{"formula": "MgSnO₂", "sg": "Pmm2, orthorhombic", "case": "Pmm2 order with 67% unlike pairs", "xc": "MACE-MPA-0+D3(BJ) (machine-learned potential)", "remark": "doubtful: it relaxed to a cell whose proportions differ from the given one's by over 8%", "E − E(Imma ordering) [meV atom⁻¹]": 12.71}
{"formula": "TiMoN", "sg": "P2₁/c, monoclinic", "xc": "r2SCAN meta-GGA", "remark": "doubtful: it includes the strain energy of another functional's geometry", "E − E(Imma ordering) [meV atom⁻¹]": -2.200}